Calculated properties

antimony telluride (Sb2Te3), free-standing 2D crystal
functional: r²SCAN
E_vac − E_CBM: 4.19 eV